{"formula": "gaseous Zn(NiPr2)", "case": "name: (diisopropylamido)zinc", "xc": "ωB97X-D3(BJ)", "distance between Zn and N [Å]": 1.866}
{"formula": "gas-phase formation of Zn(NH2NH)(C2H5) and C2H6 from Zn(C2H5)2 and N2H4 by protonolysis", "xc": "ωB97X-D3(BJ)", "newly formed Zn–N bond distance in product 1 [Å]": 1.82, "MBO of the newly formed Zn–N bond in product 1": 0.99, "Zn Hirshfeld charge (first product) [e]": 0.50, "H-C bond length in the second product (bond formed by the reaction) [Å]": 1.10, "second-product Mayer bond order for the newly created H–C bond": 0.98}
{"formula": "gaseous Zn(acnac)2", "case": "acnac: 4-methylamino-3-penten-2-onato", "xc": "PBE0-D3(BJ)", "r(Zn-N) between the central atom and the ligand [Å]": 1.971, "r(Zn-O) between the central atom and the ligand [Å]": 1.943, "intrinsic atomic orbital charge on the central Zn [e]": 1.49, "Bader charge of the central Zn atom [e]": 1.29}
{"formula": "intermediate of the gas-phase ligand exchange Cu(Me-amd) + Zn(C2H5)2 → Cu(C2H5) + Zn(Me-amd)(C2H5)", "case": "singlet, with both the old and the new bonds; Me-amd: N,N'-dimethylacetamidinate", "xc": "ωB97X-D3(BJ)", "Zn–N distance (bond formed in the reaction) [Å]": 2.02, "bond order (Mayer) of the Zn–N bond formed on going from reactants to products": 0.61}